Formula & Symmetry & Functional & Result \\
\hline
rhombohedral AsSe3Si & R-3 & r2SCAN+rVV10 & Se-site V_zz -31.7 ×10²¹ V/m²; EFG asymmetry parameter η at the Se site 0.66 \\
monoclinic MnO8Pa2Zn & C2 & r2SCAN meta-GGA & Zn-site V_zz -4.75 ×10²¹ V/m²; EFG asymmetry parameter η at the Zn site 0.05; unsigned quadrupole coupling constant (QCC) of Zn 14.0 MHz; highest NQR transition frequency for Zn 4.20 MHz; Mn-site V_zz -2.22 ×10²¹ V/m²; EFG asymmetry parameter η at the Mn site 0.37 \\
La3SbTe2 & Immm & r2SCAN+rVV10 & Sb-site V_zz 2.67 ×10²¹ V/m²; EFG asymmetry parameter η at the Sb site 0.55; unsigned quadrupole coupling constant (QCC) of Sb 35.0 MHz; highest NQR transition frequency for Sb 9.98 MHz; Te-site V_zz -1.42 ×10²¹ V/m²; EFG asymmetry parameter η at the Te site 0.41 \\
tetragonal Ag4As3Ba & P4/mmm & r2SCAN meta-GGA & Ba-site V_zz 0.40 ×10²¹ V/m²; EFG asymmetry parameter η at the Ba site 0.00; unsigned quadrupole coupling constant (QCC) of Ba 2.31 MHz; highest NQR transition frequency for Ba 1.16 MHz; Ag-site V_zz 2.52 ×10²¹ V/m²; EFG asymmetry parameter η at the Ag site 0.53 \\
rhombohedral Bi3Li3Mg5Pb & R3m & r2SCAN+rVV10 & Pb-site V_zz -0.24 ×10²¹ V/m²; EFG asymmetry parameter η at the Pb site 0.00 \\
tetragonal CuHfNi2 & I4/mmm & r2SCAN meta-GGA & Hf-site V_zz 0.52 ×10²¹ V/m²; EFG asymmetry parameter η at the Hf site 0.00; unsigned quadrupole coupling constant (QCC) of Hf 42.3 MHz; highest NQR transition frequency for Hf 9.06 MHz; Ni-site V_zz -0.05 ×10²¹ V/m²; EFG asymmetry parameter η at the Ni site 0.00 \\
trigonal Br3ClH2Pu2 & P3m1 & r2SCAN+rVV10 & Cl-site V_zz 0.66 ×10²¹ V/m²; EFG asymmetry parameter η at the Cl site 0.38; unsigned quadrupole coupling constant (QCC) of Cl 1.30 MHz; highest NQR transition frequency for Cl 0.665 MHz \\
orthorhombic AuCaSi3Sr & Fmmm & r2SCAN meta-GGA & Sr-site V_zz -1.33 ×10²¹ V/m²; EFG asymmetry parameter η at the Sr site 0.96; unsigned quadrupole coupling constant (QCC) of Sr 9.84 MHz; highest NQR transition frequency for Sr 1.51 MHz; Ca-site V_zz 0.42 ×10²¹ V/m²; EFG asymmetry parameter η at the Ca site 0.52 \\
tetragonal K4PoSe & P4/mmm & r2SCAN+rVV10 & Se-site V_zz -1.88 ×10²¹ V/m²; EFG asymmetry parameter η at the Se site 0.00 \\
tetragonal Ag4Mg8Y & I4/mmm & r2SCAN meta-GGA & Y-site V_zz -0.67 ×10²¹ V/m²; EFG asymmetry parameter η at the Y site 0.00; Ag-site V_zz 5.08 ×10²¹ V/m²; EFG asymmetry parameter η at the Ag site 0.76 \\
monoclinic Co2Fe8Ni & C2/m & r2SCAN meta-GGA & Co-site V_zz -1.41 ×10²¹ V/m²; EFG asymmetry parameter η at the Co site 0.32; unsigned quadrupole coupling constant (QCC) of Co 14.4 MHz; highest NQR transition frequency for Co 3.04 MHz; Ni-site V_zz 1.30 ×10²¹ V/m²; EFG asymmetry parameter η at the Ni site 0.67 \\
monoclinic CaLa2Te4 & P2/m & r2SCAN+rVV10 & Ca-site V_zz -1.06 ×10²¹ V/m²; EFG asymmetry parameter η at the Ca site 0.09; unsigned quadrupole coupling constant (QCC) of Ca 1.05 MHz; highest NQR transition frequency for Ca 0.224 MHz \\
tetragonal AlGa2YZn & I-4m2 & r2SCAN meta-GGA & Ga-site V_zz -1.29 ×10²¹ V/m²; EFG asymmetry parameter η at the Ga site 0.68; unsigned quadrupole coupling constant (QCC) of Ga 5.33 MHz; highest NQR transition frequency for Ga 2.87 MHz; Al-site V_zz -1.37 ×10²¹ V/m²; EFG asymmetry parameter η at the Al site 0.00 \\
tetragonal FeMg14NiO16 & P4/mmm & r2SCAN+U & Ni-site V_zz 0.187 ×10²¹ V/m²; EFG asymmetry parameter η at the Ni site 0.00; unsigned quadrupole coupling constant (QCC) of Ni 0.734 MHz; highest NQR transition frequency for Ni 0.367 MHz; Fe-site V_zz 18.8 ×10²¹ V/m²; EFG asymmetry parameter η at the Fe site 0.00 \\
monoclinic K2Pd2S4U & C2/m & r2SCAN meta-GGA & K-site V_zz -1.64 ×10²¹ V/m²; EFG asymmetry parameter η at the K site 0.05; unsigned quadrupole coupling constant (QCC) of K 2.40 MHz; highest NQR transition frequency for K 1.20 MHz \\
orthorhombic IrNbTa6 & Cmmm & r2SCAN meta-GGA & Nb-site V_zz 9.02 ×10²¹ V/m²; EFG asymmetry parameter η at the Nb site 0.13; unsigned quadrupole coupling constant (QCC) of Nb 69.8 MHz; highest NQR transition frequency for Nb 11.6 MHz \\